DFT results

PBEsol run on CuHgInTe3 (copper mercury indium telluride) [Cm, monoclinic], (010) surface plane, 8.9 Å thick layer finished: surface energy per unit area = 0.29 J/m²